First-principles data

| Formula | Space group | Case | Theory | Remark | Result |
|---|---|---|---|---|---|
| orthorhombic Sr₃SeTe₂ | Immm, #71 | (001) facet, 20.6 Å film | PBEsol | - | E_surf 0.61 J/m^2 |
| orthorhombic La₂CoIr₅Rh₄ | Immm, #71 | - | PBEsol+DMFT | - | maximum long-time d-shell magnetic moment in the paramagnetic phase 0.891 μB; maximum short-time (τ = 0) d-shell moment 1.656 μB; QP mass enhancement 1.344 |
| Hf2Cu3Ga | Fmmm | neutral Hf vacancy (next to 8 Cu, 4 Ga and 2 Hf), 36-atom cell, from the pure elements | LDA | doubtful: it includes the strain energy of another functional's geometry | E_form 3.21 eV |
| orthorhombic Ga₅AlN₆ | C222, #21 | neutral N vacancy defect (next to 4 Ga), 24-atom cell | HSE06 | - | theoretical widest band gap in the vicinity of the Fermi level 2.382 eV; theoretical E_LUMO − E_HOMO 0.000 eV |
| Heusler MnFe₂Si | - | Mn-site Sb, 1 in 8 | PBEsol | - | ΔE_sub 1.96 eV |
| Ag11CuSn3Sb | Pmm2 | neutral Sb-on-Sn antisite (next to 11 Ag and 1 Cu), 32-atom cell, from the pure elements | r²SCAN+D3(BJ)-ATM | - | E_form 0.10 eV |
| orthorhombic CaCuAl | Pnma, #62 | - | PET-OMat-S (machine-learned potential) | - | formation energy from the elements -0.29 eV per atom |
| orthorhombic SrZn | Pnma, #62 | (001) facet, 9.3 Å film | r²SCAN+D3(BJ)-ATM | - | E_surf 0.64 J/m^2 |
| Ga7P4As2Sb | R3m | In substituting for Ga (site 3 of 7), 1 in 21 | r2SCAN | - | a-axis lattice constant 3.979 Å; lattice parameter c 68.41 Å; mean distance between the dopant and its 4 nearest neighbours 2.629 Å; change in average atomic volume 1.099 % |
| triclinic Ag₂PdSnF₈ | P1̄, #2 | - | r2SCAN | doubtful | effective mass of electrons 3.56 m_0 |
| CuV₂F₁₂ | - | sheet | HISS | - | valence band maximum below the vacuum level 11.63 eV |
| monoclinic RbH₃O₂ | Cc, #9 | O-site Se (3-fold site), 1 in 12 | MS1 | doubtful: it includes the strain energy of another functional's geometry | ΔE_sub 2.07 eV |